First-principles data

Crystal & Symmetry & Method & Result \\
\hline
Mn2O(BO3) & P21/c & r2SCAN+U & volume expansion upon Li insertion 25.2 %; average open-circuit voltage (OCV) for Li insertion 1.77 V; energy above competing phases after full Li insertion 82 meV/atom; lithium atoms accommodated per host formula unit 1; avg. E_bind per interstitial Li atom 1.77 eV \\
double perovskite In2MnNiO6 & - & r2SCAN+U & volume expansion upon Li insertion 18.7 %; average open-circuit voltage (OCV) for Li insertion 2.09 V; energy above competing phases after full Li insertion 113 meV/atom; lithium atoms accommodated per host formula unit 1; avg. E_bind per interstitial Li atom 2.09 eV \\
V2In2O7 & No. 12 & r²SCAN & volume expansion upon Li insertion 4.0 %; average open-circuit voltage (OCV) for Li insertion 1.33 V; avg. E_bind per interstitial Li atom 1.33 eV; lithium atoms accommodated per host formula unit 2; energy above competing phases after full Li insertion 178 meV/atom \\